orthorhombic (SF3)(BF4) (trifluorosulfonium tetrafluoroborate) (space group Cmc2_1, no. 36)
functional: the Bethe-Salpeter equation for an X-ray absorption spectrum (on r2SCAN's bands)
BSE-calculated cross-section σ at the first peak of the sulfur K-edge NEXAFS spectrum: 1.48 Mb